BaSrSn2F12 (R-3m) | vdW-DF3-opt2 (remark: doubtful: it includes the strain energy of another functional's geometry) | mixing enthalpy with respect to R-3m BaSnF6 and R-3m SrSnF6 -0.362 meV atom⁻¹